Simulation summary

| formula | case | functional | remark | result |
|---|---|---|---|---|
| decomposition of the SiCl adsorbate to Cl and Si adatoms on rhodium (100) | - | r²SCAN+rVV10//rev-vdW-DF2 | not checked against measurements | ΔE of reaction with adsorbates at infinite separation -0.38 eV |
| reaction Hf(CpH)(NH2)Cl2* → Hf(CpH)Cl2* + NH2* on Hf/N-terminated HfN(100) | - | optB88-vdW//rev-vdW-DF2 | this method puts whole depositions too far uphill | ΔE of reaction with adsorbates at infinite separation 0.53 eV |
| Ge(111), with one F on each top Ge atom | etch step (*Ge)2GeF2 + F(g) → (*Ge)GeF3 + *Ge• (F• breaking the Ge-Ge back bond; once the site has reacted with 1 F2), 1.25 nm² cell | HSE06-D3(BJ)//r²SCAN+rVV10 | not checked against measurements; an adsorbed atom starts beneath the surface; its electronic state is in doubt | energy change from the separated reactants to the product -3.04 eV |
| NH3(ads) → NH2(ads) + H(ads) on Ir(111) at a CO precoverage of 7.8 nm⁻² | A = 1.03 nm² | rev-vdW-DF2 | not checked against measurements; the layer rearranges into a higher form than its reference, and a lower one may exist | ΔE of reaction with adsorbates at infinite separation 0.38 eV |
| splitting of chemisorbed Al(CH3)F into adsorbed Al(CH3) and a fluorine adatom on Al-terminated NiAl(100) | - | r²SCAN+rVV10//rev-vdW-DF2 | this method puts whole depositions too far uphill | ΔE of reaction with adsorbates at infinite separation -0.36 eV |
| dissociation of adsorbed HCOOH to adsorbed HCOO and H on Ru(10-15) with 1.8 preadsorbed acetylacetonate ligands per nm² | 1.69 nm² cell, acac: acetylacetonate | optB88-vdW//rev-vdW-DF2 | not checked against measurements | ΔE of reaction with adsorbates at infinite separation -1.19 eV |
| the reaction Zr(CH3CH(CH2)CH3)Cp2Cl* → ZrCp2Cl* + CH3CH(CH2)CH3* on Al-terminated D023-ZrAl3(110) | - | optB88-vdW//rev-vdW-DF2 | this method puts whole depositions too far uphill | ΔE of reaction with adsorbates at infinite separation -0.72 eV |
| the reaction CH2N(CH)CH2CH2N* → CHN(CH)CH2CH2N* + H* on Co/Si-terminated CoSi2(110) | - | r²SCAN+rVV10//rev-vdW-DF2 | not checked against measurements | ΔE of reaction with adsorbates at infinite separation 0.00 eV |
| the reaction SiBr3N(CH3)2* → SiBr2N(CH3)2* + Br* on Mo/Si-terminated tetragonal MoSi2(110) | - | r²SCAN+rVV10//rev-vdW-DF2 | not checked against measurements; an adsorbate has partly split | ΔE of reaction with adsorbates at infinite separation -0.49 eV |
| amorphous Si40C44H60 (SiC:H, [H] = 42 at.%) | reaction Si-C + HBr → Si-Br + H-C of one molecule with one Si-C bond, at one 1.88 Å bond picked as typical, with the attacked Si bonded to 3 C and 1 Si, and the leaving C to 2 H and 2 Si at angles of 101°, 113° and 116° to the bond | rev-vdW-DF2 on r²SCAN+rVV10 geometries | the same calculation in r2SCAN+rVV10 missed its lab check on reaction energies; the glass is a bond-switching model | net reaction energy E_rxn (reference: molecule in vacuum and empty glass matrix, negative values favorable) 0.31 eV |
| splitting of Ru(CH3)Cl(CO)3* into RuCl(CO)3* + CH3* on the mixed aluminum/ruthenium-terminated RuAl(110) surface | - | optB88-vdW//rev-vdW-DF2 | this method puts whole depositions too far uphill | ΔE of reaction with adsorbates at infinite separation -0.01 eV |
| CH3CH2OH(ads) → CH2CH2OH(ads) + H(ads) on Mo(110) at a CH2CHCHCH2 precoverage of 1.8 nm⁻² | A = 1.12 nm² | RPBE//rev-vdW-DF2 | not checked against measurements; the layer has a lower arrangement that the search missed | ΔE of reaction with adsorbates at infinite separation -0.05 eV |
| splitting of chemisorbed NiHCl into adsorbed NiCl and a hydrogen adatom on Al-terminated Ni2Al3(10-11) | - | RPBE//rev-vdW-DF2 | this method puts whole depositions too far uphill | ΔE of reaction with adsorbates at infinite separation -0.10 eV |
| (01-12) surface of InF3 | ligand transfer F* + HCOOH → HCOO* + HF, which hands HCOO to a top In atom (originally bonded to 6 F), cell area 1.17 nm² | RPBE//r²SCAN+rVV10 | not checked against measurements; the product has a lower form | reaction energy from the separated reactants to the separated products 0.38 eV; desorption energy of the product molecule -0.01 eV |